DFT results

hexagonal Sr2UN3Br (P-6m2), temperature: 300 | PBEsol | lattice thermal conductivity in its best direction at 300 K by the Boltzmann equation in PBEsol 5.95 W/(m K) | mean lattice thermal conductivity with one isotope of each element at 300 K by the Boltzmann equation in PBEsol 4.60 W/(m K) | share of the heat-carrying phonons' scattering that is by four-phonon collisions at 300 K by the Boltzmann equation in PBEsol 9 % | free path beyond which half of the heat is carried at 300 K by the Boltzmann equation in PBEsol 25.9 nm
monoclinic ZrO2, temperature: 300 | PBEsol | lattice thermal conductivity in its best direction at 300 K by the Boltzmann equation in PBEsol 11.38 W/(m K) | lattice thermal conductivity in PBEsol at 300 K in the worst direction 8.40 W/(m K) | ratio of the best direction's lattice thermal conductivity to the worst's at 300 K by the Boltzmann equation in PBEsol 1.35 | mean lattice thermal conductivity with one isotope of each element at 300 K by the Boltzmann equation in PBEsol 10.21 W/(m K) | mean width of the phonons, as a share of their frequency, at 300 K by the Boltzmann equation in PBEsol 1.6 % | free path beyond which half of the heat is carried at 300 K by the Boltzmann equation in PBEsol 24.5 nm
zinc blende CdSe (F-43m), temperature: 300, grain: 50 | PBEsol | lattice thermal conductivity in its best direction at 300 K by the Boltzmann equation in PBEsol 8.17 W/(m K) | mean lattice thermal conductivity with one isotope of each element at 300 K by the Boltzmann equation in PBEsol 8.46 W/(m K) | share of the heat-carrying phonons' scattering that is by four-phonon collisions at 300 K by the Boltzmann equation in PBEsol 44 % | free path beyond which half of the heat is carried at 300 K by the Boltzmann equation in PBEsol 179.5 nm
tetragonal MgH2, temperature: 300 | PBEsol | lattice thermal conductivity in its best direction at 300 K by the Boltzmann equation in PBEsol 35.56 W/(m K) | mean lattice thermal conductivity with one isotope of each element at 300 K by the Boltzmann equation in PBEsol 31.57 W/(m K) | share of the heat-carrying phonons' scattering that is by four-phonon collisions at 300 K by the Boltzmann equation in PBEsol 6 % | free path beyond which half of the heat is carried at 300 K by the Boltzmann equation in PBEsol 33.2 nm | lattice thermal conductivity along a at 300 K by the Boltzmann equation in PBEsol 24.74 W/(m K) | lattice thermal conductivity along b at 300 K by the Boltzmann equation in PBEsol 24.74 W/(m K)
trigonal titanium iron osmium silicide (TiFeOsSi) (P3m1), temperature: 300 | PBEsol | lattice thermal conductivity in its best direction at 300 K by the Boltzmann equation in PBEsol 15.27 W/(m K) | lattice thermal conductivity in PBEsol at 300 K in the worst direction 9.10 W/(m K) | ratio of the lattice thermal conductivity in PBEsol at 300 K in the best direction to that in the worst 1.7 | mean lattice thermal conductivity with one isotope of each element at 300 K by the Boltzmann equation in PBEsol 13.66 W/(m K) | mean width of the phonons, as a share of their frequency, at 300 K by the Boltzmann equation in PBEsol 0.4 % | free path beyond which half of the heat is carried at 300 K by the Boltzmann equation in PBEsol 36.5 nm
SrUO4 (Cmmm), temperature: 300 | PBEsol | lattice thermal conductivity in its best direction at 300 K by the Boltzmann equation in PBEsol 12.57 W/(m K) | mean lattice thermal conductivity with one isotope of each element at 300 K by the Boltzmann equation in PBEsol 7.59 W/(m K) | share of the heat-carrying phonons' scattering that is by four-phonon collisions at 300 K by the Boltzmann equation in PBEsol 12 % | free path beyond which half of the heat is carried at 300 K by the Boltzmann equation in PBEsol 19.1 nm
K2TaSbO6 (Fm-3m), temperature: 300, grain: 20 | PBEsol | lattice thermal conductivity in its best direction at 300 K by the Boltzmann equation in PBEsol 15.97 W/(m K) | mean lattice thermal conductivity with one isotope of each element at 300 K by the Boltzmann equation in PBEsol 16.09 W/(m K) | share of the heat-carrying phonons' scattering that is by four-phonon collisions at 300 K by the Boltzmann equation in PBEsol 10 % | free path beyond which half of the heat is carried at 300 K by the Boltzmann equation in PBEsol 35.8 nm
orthorhombic ScGaSeS2 (Pmn21), temperature: 300 | PBEsol | lattice thermal conductivity in its best direction at 300 K by the Boltzmann equation in PBEsol 9.34 W/(m K) | lattice thermal conductivity in PBEsol at 300 K in the worst direction 2.53 W/(m K) | ratio of the lattice thermal conductivity in PBEsol at 300 K in the best direction to that in the worst 3.7 | mean lattice thermal conductivity with one isotope of each element at 300 K by the Boltzmann equation in PBEsol 5.73 W/(m K) | mean width of the phonons, as a share of their frequency, at 300 K by the Boltzmann equation in PBEsol 1.3 % | free path beyond which half of the heat is carried at 300 K by the Boltzmann equation in PBEsol 34.5 nm